DFT results

HSE06 gives the (001) surface plane of berthierite (FeSb2S4) in Pnma (S termination above S and Fe, from the bulk band edges) an electron affinity (EA) of 4.50 eV.

HSE06 gives a vacant Ga site in AgMg2GaTe4 in I-42m a (0/2-) level relative to the valence band maximum of 1.18 eV, a (0/2-) level's depth below the conduction band minimum of 1.00 eV, a (2-/3-) level relative to the valence band maximum of 1.58 eV and a (2-/3-) level's depth below the conduction band minimum of 0.59 eV.